- bare, distorted (100) surface of cubic TaN, W atom (bonded to 6 F, and to N and Ta of the surface) of intact adsorbed WF6, coverage 0.65 per nm²: r2SCAN ΔSCF on r2SCAN+rVV10 geometries (remark: its lab check passed, but had no case like this; the thin slab distorts; the surface is metastable, as it has a lower form; a lower magnetic state wasn't used; the slab is probably too thin, so it may be 0.4 eV off; its calibration, in a metal, may not carry over; a bond of the surface opens; less sure for a transition metal in a compound) W 4f7/2 core-level binding energy relative to E$_{F}$ (calibrated against one experimental peak) 33.50 eV
- W(110)/a-Al$_{2}$O$_{3}$/W(110) (+6.2 O/nm²), W atom (bonded to 1 O at 2.03 Å, 8 W at 2.58 to 3.26 Å and 1 Al at 3.22 Å; 2.1 Å from the defect's centre; in the electrode's outer plane) at an O vacancy (1.4 Å outside the electrode's outer plane) in a stack: LAK ΔSCF on r2SCAN geometries (remark: atoms' shifts narrowly missed their lab check; one small model of the interface; the stack has a lower, rebuilt form) Fermi-level-referenced W 4f7/2 binding energy (calibrated with one measured line) 31.04 eV, W 4f core-electron binding energy (CEBE) minus its mean inside the electrode without the defect -0.15 eV
- clean (110) surface of tungsten, surface W atom (bonded to 10 W, and to B of the adsorbate; level with the adsorbate-free surface's top heavy atom) beside the adsorbed product of the step BH3 → BH2* + H*, coverage 0.88 per nm²: PBEsol ΔSCF on r2SCAN+rVV10 geometries (remark: its lab check passed, but had no case like this; the product may have lower forms) W 4f7/2 core-level binding energy relative to E$_{F}$ (calibrated against one experimental peak) 31.23 eV, XPS chemical shift of W 4f7/2 from the substrate component -0.16 eV
- clean InAs(110), W atom (in F5W; bonded to 5 F, and to As of the surface) of the adsorbed product of the step WF6 → WF5* + F*, coverage 0.64 per nm²: r2SCAN ΔSCF on r2SCAN+rVV10 geometries (remark: its lab check passed, but had no case like this; its calibration, in a metal, may not carry over; the product may have lower forms; less sure, as electrons probably drifted into a level that the hole pulls down; less sure for a transition metal in a compound) W 4f7/2 core ionization energy (relative to the vacuum level of the surface with no adsorbate, calibrated using one experimental peak) 40.01 eV
- OH-terminated amorphous InGaZnO$_{4}$ (6.9 OH nm⁻²), W atom (in C8H19N2OW; bonded to 2 N and O, and to 2 O of the surface) of the adsorbed product of the step O-W(NtBu)2(NMe2)* + H2O → O-W(NtBu)2(OH)* + HNMe2 (earlier: W(NtBu)2(NMe2)2 binds at O-H and loses NMe2 as HNMe2), coverage 0.86 per nm²: r2SCAN ΔSCF on r2SCAN+rVV10 geometries (remark: its lab check passed, but had no case like this; one small patch, and a learned potential made the glass; the surface is metastable, as it has a lower form; its calibration, in a metal, may not carry over; the product may have lower forms; less sure for a transition metal in a compound) W 4f7/2 core ionization energy (relative to the vacuum level of the surface with no adsorbate, calibrated using one experimental peak) 38.97 eV
- clean (110) surface of tantalum, W atom (in Cl3W; bonded to 3 Cl, and to 4 Ta of the surface) of the adsorbed product of the step WCl4* → WCl3* + Cl* (earlier: WCl5 dissociates at its bond to Cl), coverage 0.81 per nm²: r2SCAN ΔSCF on r2SCAN+rVV10 geometries (remark: its lab check passed, but had no case like this; its calibration, in a metal, may not carry over; the product may have lower forms; less sure for a transition metal in a compound) W 4f7/2 core-level binding energy relative to E$_{F}$ (calibrated against one experimental peak) 30.79 eV
- fluorinated wurtzite ZnO(10-10), with 11.9 F per nm², W atom (in F6W; bonded to 6 F, and to O of the surface) of reacted WF6 (split into F5W (on O and Zn) and F (on Zn)), coverage 0.75 per nm²: r2SCAN ΔSCF on r2SCAN+rVV10 geometries (remark: its lab check passed, but had no case like this; the surface is metastable, as it has a lower form; its calibration, in a metal, may not carry over; other products may be lower; less sure, as electrons probably drifted into a level that the hole pulls down; functionals disagree widely; less sure for a transition metal in a compound) W 4f7/2 core ionization energy (relative to the vacuum level of the surface with no adsorbate, calibrated using one experimental peak) 43.85 eV
- clean GaAs(110), W atom (bonded to 6 F, and to As of the surface) of intact adsorbed WF6, coverage 0.74 per nm²: HSE06 ΔSCF on r2SCAN+rVV10 geometries (remark: its lab check passed, but had no case like this; its calibration, in a metal, may not carry over; less sure, as electrons probably drifted into a level that the hole pulls down; less sure for a transition metal in a compound) W 4f7/2 core ionization energy (relative to the vacuum level of the surface with no adsorbate, calibrated using one experimental peak) 41.50 eV
- α-quartz SiO$_{2}$(10$\bar{1}$0) with 7.6 vicinal ≡Si-OH per nm², W atom (in F5W; bonded to 5 F, and to O of the surface) of the adsorbed product of the step O-H* + WF6 → O-WF5* + HF, coverage 0.76 per nm²: HSE06 ΔSCF on r2SCAN+rVV10 geometries (remark: its lab check passed, but had no case like this; its calibration, in a metal, may not carry over; the product may have lower forms; less sure, as electrons probably drifted into a level that the hole pulls down; functionals disagree widely; less sure for a transition metal in a compound) W 4f7/2 core ionization energy (relative to the vacuum level of the surface with no adsorbate, calibrated using one experimental peak) 44.60 eV